intermetallic Mn<sub>3</sub>Pd<sub>4</sub>Zn [I4/mmm], point defect In<sub>Zn</sub>, 1 of 4 replaced by optPBE-vdW (remark: doubtful: it includes the strain energy of another functional's geometry) => substitution energy 0.25 eV
zinc indium selenide, point defect Ga<sub>Zn</sub> in a sheet, 1 of 4 replaced by PET-OMat-S (machine-learned potential) => substitution energy -0.52 eV
TiSn<sub>3</sub>S<sub>4</sub>Te<sub>4</sub> [Cm], point defect Cl<sub>Te</sub> (site 1 of 3), 1 of 8 replaced by r2SCAN meta-GGA => substitution energy -1.54 eV
TaNbP<sub>2</sub> (tantalum niobium phosphide) [Pc], point defect O<sub>P</sub> (next to 1 Nb and 5 Ta), 1 of 16 replaced by SevenNet-0 (machine-learned potential) => substitution energy -0.49 eV
NiAs-type PtSn, point defect As<sub>Sn</sub>, 1 of 24 replaced by DFT (PBEsol) => substitution energy 0.90 eV
epsilon-indium sulfide, point defect Bi<sub>In</sub>, 1 of 16 replaced by DFT-LDA (remark: doubtful: it includes the strain energy of another functional's geometry) => substitution energy 0.87 eV
SnSi<sub>5</sub> (tin silicide) [Cmc2<sub>1</sub>], point defect In<sub>Si</sub> (site 2 of 5), 1 of 30 replaced by r2SCAN meta-GGA => substitution energy 0.74 eV
Ga<sub>6</sub>AlSb<sub>7</sub> (gallium aluminum antimonide) [Imm2], point defect Zn<sub>Ga</sub> (site 2 of 3), 1 of 12 replaced by r2SCAN+D3(BJ)-ATM => substitution energy 0.47 eV